Relaxed structures from a DFT study of these cases:
- triisobutylaluminium adsorbed on amorphous Si3N4 with 4.3 NH2 and 4.3 NH per nm²
- the reaction N-H* + Al(iBu)3 → N-Al(iBu)2* + isobutane (Al(iBu)3 = triisobutylaluminium) on amorphous Si3N4 with 4.3 NH2 and 4.3 NH per nm²

They can include metastable forms and reference structures, such as a clean host or a free molecule. Learned potentials proposed many of the starting structures, and made any amorphous part.

A slab (AlC8H73N92Si62), relaxed in r2SCAN+rVV10 with the first 78 atoms held:
236
Lattice="14.8504 0 0 -0.2059 15.6823 0 0 0 32.5" pbc="T T F"
H 13.02 4.703 6
H 5.492 12.544 6
H 11.577 2.737 6.169
H 2.224 5.796 6.18
H 4.048 10.578 6.169
H 9.546 13.637 6.18
H 4.895 0.087 6.398
H 6.408 2.757 6.418
H 12.217 7.928 6.398
H 13.73 10.598 6.418
H 0.223 4.558 6.589
H 7.545 12.399 6.589
H 4.157 3.87 6.727
H 11.479 11.711 6.727
H 0.017 7.137 6.786
H 7.34 14.978 6.786
Si 12.192 3.86 6.898
Si 4.664 11.701 6.898
H 9.923 7.277 7.009
H 2.395 15.118 7.009
H 13.265 0.943 7.178
H 5.736 8.784 7.178
N 12.342 7.451 7.282
N 4.814 15.292 7.282
H 1.965 1.413 7.474
N 8.97 2.868 7.483
N 0.587 4.529 7.536
Si 2.178 5.07 7.478
H 9.287 9.254 7.474
N 1.441 10.709 7.483
N 7.909 12.37 7.536
Si 9.501 12.911 7.478
N 3.631 4.099 7.553
H 8.647 6.42 7.608
H 5.314 6.986 7.606
N 10.953 11.94 7.553
H 1.118 14.262 7.608
H 12.636 14.827 7.606
Si 7.124 2.7 7.714
N 10.98 4.927 7.706
Si 14.446 10.541 7.714
N 3.452 12.768 7.706
N 5.484 6.014 7.828
N 12.807 13.855 7.828
Si 10.975 6.671 7.867
Si 13.918 7.426 7.882
Si 3.447 14.512 7.867
Si 6.389 15.267 7.882
N 8.33 5.551 8.019
N 0.802 13.392 8.019
N 13.073 3.293 8.275
N 5.545 11.134 8.275
N 2.119 1.667 8.433
Si 9.514 4.366 8.401
N 9.441 9.508 8.433
Si 1.986 12.207 8.401
N 6.909 1.189 8.522
Si 13.011 1.568 8.501
N 14.232 9.03 8.522
Si 5.483 9.41 8.501
Si 4.238 5.205 8.708
Si 11.56 13.046 8.708
Si 14.318 4.451 8.774
Si 6.811 5.541 8.783
N 2.79 6.118 8.839
Si 6.79 12.292 8.774
Si 14.133 13.382 8.783
N 10.112 13.959 8.839
Si 9.845 1.893 8.914
N 6.641 3.792 8.904
Si 2.317 9.734 8.914
N 13.964 11.633 8.904
N 11.346 1.037 8.985
N 3.818 8.878 8.985
N 14.023 6.166 9.137
N 6.495 14.007 9.137
N 10.729 7.092 9.543
N 3.201 14.934 9.543
Si 3.137 1.024 9.63
N 14.387 1.169 9.565
Si 0.963 2.194 9.615
Si 10.461 8.868 9.629
N 6.86 9.011 9.561
Si 8.285 10.036 9.616
N 9.849 3.392 9.782
Si 2.904 7.546 9.837
N 2.335 11.233 9.788
Si 10.224 15.386 9.836
N 9.028 0.71 9.894
N 1.501 8.55 9.891
N 4.618 1.687 10.001
Si 5.541 3.097 10.038
N 0.458 3.793 9.987
N 11.946 9.525 10.001
Si 12.868 10.936 10.042
N 7.772 11.634 9.996
Si 7.38 1.083 10.216
Si 14.706 8.926 10.217
N 4.68 4.537 10.344
N 6.426 6.387 10.314
N 12.003 12.376 10.345
N 13.744 14.225 10.321
N 2.143 1.86 10.814
Si 13.801 6.345 10.826
N 9.472 9.712 10.807
Si 6.271 14.182 10.822
Si 14.518 0.029 10.897
Si 6.992 7.874 10.898
N 6.776 2.477 11.102
Si 11.028 6.259 11.107
N 14.12 10.327 11.091
Si 3.496 14.099 11.102
N 6.357 0.109 11.252
N 12.516 5.328 11.289
N 13.681 7.955 11.255
N 4.98 13.165 11.27
Si 10.184 3.413 11.437
Si 5.731 5.37 11.508
N 3.527 7.37 11.453
Si 2.66 11.256 11.451
Si 13.046 13.205 11.515
N 10.847 15.211 11.454
Si 4.932 1.018 11.616
Si 0.717 4.356 11.602
N 0.408 5.988 11.578
N 8.432 7.31 11.619
Si 12.248 8.854 11.617
Si 8.031 12.183 11.62
N 7.718 13.818 11.592
N 0.896 15.148 11.624
N 11.711 2.646 11.769
N 9.96 5.089 11.758
N 4.188 10.505 11.831
N 2.426 12.936 11.762
N 11.077 7.674 12.144
N 3.547 15.515 12.14
N 2.316 4.332 12.231
N 9.635 12.174 12.241
N 13.695 0.756 12.275
Si 11.937 0.956 12.254
Si 2.694 2.668 12.261
N 6.167 8.589 12.265
Si 4.417 8.79 12.274
Si 10.017 10.506 12.262
Si 12.72 3.964 12.405
N 7.174 4.753 12.369
Si 8.528 5.784 12.428
Si 5.215 11.823 12.399
N 14.487 12.588 12.385
Si 0.991 13.619 12.433
N 9.086 2.657 12.511
Si 7.447 3.071 12.542
Si 3.118 5.927 12.535
H 0.558 6.471 12.459
N 1.562 10.49 12.516
Si -0.078 10.901 12.545
Si 10.431 13.768 12.543
H 7.848 14.303 12.473
N 4.334 2.328 12.597
N 14.406 3.478 12.552
N 11.668 10.185 12.581
N 6.878 11.306 12.58
Si 2.147 0.114 12.84
Si 9.469 7.956 12.848
N 4.766 5.658 12.894
N 12.083 13.513 12.901
Si 14.712 1.908 13.173
H 9.475 2.011 13.187
Si 7.172 9.723 13.227
H 1.976 9.903 13.232
N 1.612 1.702 13.325
N 8.948 9.545 13.317
H 4.807 2.619 13.446
H 12.111 10.411 13.465
H 5.1 5.194 13.726
H 12.409 13.026 13.723
N 2.146 6.473 13.822
N 9.471 14.321 13.844
N 11.342 0.965 13.883
N 9.005 6.636 13.881
N 3.808 8.768 13.904
N 1.472 14.484 13.885
N 6.751 2.512 14.033
N 12.275 4.27 14.012
N 14.079 10.316 14.029
N 4.792 12.416 13.958
H 11.31 4.562 14.121
H 3.875 12.821 14.076
H 6.826 1.521 14.234
H 2.178 7.412 14.186
H 14.195 9.328 14.227
H 9.487 15.27 14.179
H 11.445 1.853 14.36
H 1.649 5.816 14.4
H 4.047 7.928 14.421
H 4.209 9.546 14.419
H 8.934 13.677 14.4
H 11.551 0.192 14.5
H 9.578 6.251 14.619
H 2.04 14.105 14.629
H 7.081 3.02 14.845
N 6.526 9.659 14.832
H 14.361 10.838 14.849
H 5.05 11.843 14.75
N 14.125 1.943 14.879
H 14.515 6.483 14.969
H 13.546 1.131 15.074
H 6.383 8.714 15.167
H 10.086 3.049 15.401
H 0.102 1.851 15.467
Al 13.12 3.637 15.519
H 7.122 10.132 15.502
H 12.277 6.385 15.827
H 0.703 4.445 15.87
C 14.431 6.286 16.047
C 14.576 4.768 16.265
H 12.992 7.883 16.421
C 10.273 3.11 16.484
H 10.533 5.272 16.465
H 1.67 6.707 16.531
C 13.056 6.792 16.476
H 0.635 8.144 16.53
H 8.851 4.757 16.666
H 9.571 1.074 16.784
H 11.914 1.742 16.773
C 11.763 2.834 16.765
C 0.671 7.076 16.774
C 9.887 4.519 16.923
H 8.3 2.295 16.967
C 9.359 2.083 17.151
H 14.646 4.589 17.35
H 12.838 6.497 17.508
H 11.97 3.134 17.803
H 0.542 6.979 17.856
H 9.997 4.623 18.007
H 9.515 2.08 18.234
